First-principles data

* Ag₃SbS₃ (P2₁/c): r2SCAN net spin moment 0.00 Bohr magnetons per atom